monoclinic ordered NiGe0.5Si0.5 (space group P21/m) was studied in DFT (LDA), where its density of states within about 0.2 eV of the Fermi level equals 0.283 states/eV per atom.

Within DFT-r2SCAN, the (001) face of orthorhombic AsMgPd2 (space group Cmcm) (film thickness 7.2 Å) is found to have a density of states within about 0.2 eV of the Fermi level of 0.554 states/eV per atom.

The (10-11) surface of Au3In3Sb (space group R-3) (13.2 Å film) was studied in r2SCAN+D3(BJ)-ATM, where its density of states within about 0.2 eV of the Fermi level equals 0.350 states/eV per atom.

Within optB88-vdW, the (110) face of tetragonal Pd3Sc2Zr (space group P4/mmm) (film thickness 6.8 Å) is found to have a density of states within about 0.2 eV of the Fermi level of 0.853 states/eV per atom.

The (11-20) surface of Rh3Cu (space group R-3m) (13.3 Å film) was studied in DFT-PBEsol, where its density of states within about 0.2 eV of the Fermi level equals 1.345 states/eV per atom.

The (010) surface of YZrSe3 (space group P21/m) (5.7 Å film) was studied in DFT-PBEsol, where its density of states within about 0.2 eV of the Fermi level equals 0.606 states/eV per atom.

Within TASK, a (010) thin film of BiIn (approximately 8 Å thick, indexed in the ordered unit cell, with Ga on the outermost In sites) (remark: doubtful: the run may have ended in a false, metastable or unconverged electronic or spin state) is found to have a density of states within about 0.2 eV of the Fermi level of 0.484 states/eV per atom.

Within DFT-PBEsol, the (100) surface of Ni5Ga2Si (space group I4/mmm) (5.4 Å film) is found to have a density of states within about 0.2 eV of the Fermi level of 0.833 states/eV per atom.

Within vdW-DF2, the (10-10) face of hexagonal V2Zr (space group P63/mmc) (film thickness 4.5 Å) is found to have a density of states within about 0.2 eV of the Fermi level of 1.410 states/eV per atom.

Within DFT-PBEsol, the (100) face of tetragonal Co4Ni4Pt5 (space group I4/m) (film thickness 9.4 Å) is found to have a density of states within about 0.2 eV of the Fermi level of 1.433 states/eV per atom, a spin polarisation near the Fermi level of -64.36 % and a largest spin moment on one atom of 2.123 μB.

Within DFT-PBEsol, the (001) face of orthorhombic AlGe2La (space group Cmcm) (film thickness 9.4 Å) (remark: doubtful) is found to have a density of states within about 0.2 eV of the Fermi level of 0.334 states/eV per atom.

The (110) face of tetragonal CrN5Ti2Zr2 (space group I4/mmm) (film thickness 6.6 Å) was studied in BLYP, where its density of states within about 0.2 eV of the Fermi level equals 0.337 states/eV per atom, its spin polarisation near the Fermi level equals -2.19 % and its largest spin moment on one atom equals 3.210 μB.